First-principles data

H-terminated Ge(100)-(2×1), one H per surface dimer atom, reaction Ge-H* + PH2(tBu) → Ge-PH(tBu)* + H2 (PH2(tBu) = (tert-butyl)phosphine), 1.28 nm² supercell, gas pressure 10 Pa
functional: transition-state theory on r2SCAN+rVV10
remark: this method missed its lab check on sticking probabilities; with estimated vibrations
log10 of the net turnover frequency in s⁻¹ at 150 °C, neglecting competing reactions: -18.2
log10 of the net turnover frequency in s⁻¹ at 250 °C, neglecting competing reactions: -14.8
log10 of the net turnover frequency in s⁻¹ at 350 °C, neglecting competing reactions: -12.4
log10 of the net turnover frequency in s⁻¹ at 450 °C, neglecting competing reactions: -10.7